1. Hf2Ge (P-62m): r²SCAN states at the Fermi level per eV per atom of its element (Hf 5d) 0.44, states at the Fermi level per eV per atom of its element (Ge 4s) 0.008, states at the Fermi level per eV per atom of its element (Ge 4p) 0.081
2. ScRh7 (Fm-3m): r²SCAN states at the Fermi level per eV per atom of its element (Sc 3d) 0.15, states at the Fermi level per eV per atom of its element (Rh 4d) 0.89